Computed values

1. Ni2FeSbO6 (R3), (0001) surface: r²SCAN+U (remark: may be polar) γ<sub>surf</sub> 1.2 J/m2
2. KNbMoO<sub>6</sub>(103) surface (P4<sub>1</sub>, No. 76): r²SCAN+rVV10 (remark: perhaps lowered by a distortion) γ<sub>surf</sub> 0.8 J/m2